La3Y3Zn3AlSn2 in Imm2 by DFT-HSE06 -> calculated energy band gap 0.00 eV